When Si (Fd-3m) with Mn on 1.56% of the Si sites (7.7×10²⁰ cm⁻³) (periodic array of neutral dopants, at the undoped r2SCAN lattice, site symmetry -43m, no spin-orbit coupling) is calculated with HSE06 on r2SCAN geometries (remark: not checked against measurements; the valence band edge is ill-defined), the E − E_VBM of the second-lowest minority-spin Mn d level in the conduction band, band average is 2.42 eV, the E_min − E_VBM of the second-lowest minority-spin Mn d level in the conduction band is 2.36 eV, the top of the second-lowest minority-spin Mn d state within the conduction band, measured from the VBM is 2.47 eV, the filling of the second minority-spin Mn d level counted up from the lowest, in the conduction band is 0.0 % and the Mn share of the second-lowest minority-spin Mn d level in the conduction band is 41 %.